{"formula": "titanium (Ti)", "sg": "P6_3/mmc", "case": "tensile axis ∥ [2-1-10], all other σij = 0", "xc": "r²SCAN", "remark": "in r2SCAN the structure is unstable, or nearly so, even before it's strained", "length of the most stretched Ti–Ti bond at 0% tensile strain [angstrom]": 2.936, "length of the most stretched Ti–Ti bond at 1% tensile strain [angstrom]": 2.965, "length of the most stretched Ti–Ti bond at 2.5% tensile strain [angstrom]": 3.009, "length of the most stretched Ti–Ti bond at 5% tensile strain [angstrom]": 3.083, "length of the most stretched Ti–Ti bond at 6.2% tensile strain [angstrom]": 3.119, "length of the most stretched Ti–Ti bond at 7.5% tensile strain [angstrom]": 3.156}